{"compound": "LaFeGe2O7", "space_group": "P21/c", "method": "r2SCAN, calibrated", "⁵⁷Fe Mössbauer isomer shift δ [mm/s]": 0.44}
{"compound": "Cs3KFeCrO8", "space_group": "P3m1, #156", "method": "r2SCAN, calibrated", "⁵⁷Fe Mössbauer isomer shift δ [mm/s]": -1.01}